Calculated properties

beta-Zn2V2O7 (No. 12) by PBEsol -> computed minimum direct energy gap 2.481 eV
Ga8P5As3 (Pm) by LDA -> computed minimum direct energy gap 0.903 eV